Q: What does PBEsol give for LuHf3Be4Ge4 [P-6m2]?
A: The net magnetic moment μ is 0.00 μB/atom.

Q: What does r²SCAN give for layered perovskite Sr<sub>2</sub>MoO<sub>4</sub>?
A: The net magnetic moment μ is 0.00 μB/atom.

Task: estimate the r²SCAN result for Ca<sub>5</sub>Sm<sub>2</sub>Ir [R-3m] (remark: 4f moments left out).
Answer: net magnetic moment μ 0.00 μB/atom

Task: estimate the r²SCAN result for LiAuTl [P6<sub>3</sub>/mmc].
Answer: net magnetic moment μ 0.00 μB/atom

Task: estimate the r²SCAN result for Fe<sub>4</sub>CoAlSi<sub>4</sub> [P4mm] (remark: the magnetic order is undecided).
Answer: net magnetic moment μ 0.04 μB/atom

Q: What does r²SCAN give for Y<sub>2</sub>ZrN<sub>3</sub> [C2/m]?
A: The net magnetic moment μ is 0.00 μB/atom.

Q: What does HSE06 give for Y<sub>3</sub>CNS [P3m1]?
A: The net magnetic moment μ is 0.00 μB/atom.

Q: What does r²SCAN give for LiSi<sub>2</sub>BN<sub>4</sub> [Pmn2<sub>1</sub>]?
A: The net magnetic moment μ is 0.00 μB/atom.

Q: What does r²SCAN give for MgGe(BO3)2 [R-3]?
A: The net magnetic moment μ is 0.00 μB/atom.

Task: estimate the r²SCANh result for CsZr2Ti3NbO13 [P-1].
Answer: net magnetic moment μ 0.00 μB/atom

Q: What does r²SCAN give for Li5Ni2Si2 [P-3m1] (remark: the magnetic order is undecided)?
A: The net magnetic moment μ is 0.00 μB/atom.

Q: What does r²SCAN give for TlCuPTeSe<sub>2</sub> [P2<sub>1</sub>/c]?
A: The net magnetic moment μ is 0.00 μB/atom.

Task: estimate the r²SCAN result for MgAl2Nb4O10 [Pnnm].
Answer: net magnetic moment μ 0.00 μB/atom

Q: What does r²SCAN give for YMgB<sub>4</sub> [Cmmm]?
A: The net magnetic moment μ is 0.00 μB/atom.

Task: estimate the r²SCAN result for Zr<sub>2</sub>Co<sub>6</sub>B [Fm-3m].
Answer: net magnetic moment μ 0.32 μB/atom

Q: What does r²SCAN+rVV10 give for Sn<sub>2</sub>GeTeSe<sub>2</sub> [Pnma]?
A: The net magnetic moment μ is 0.00 μB/atom.